Calculated properties

Si dangling bond (backed by two Si and one Ge) with added F near the interface of SiO2 on Si0.75Ge0.25(110) strained to Si, 0.9 Å into the Si0.75Ge0.25 from interface 2 by r²SCAN (remark: one site in one model; shallow levels aren't counted; a lower structure may be missing) => defect charge q stable over the whole Si0.75Ge0.25 bandgap 0.00 e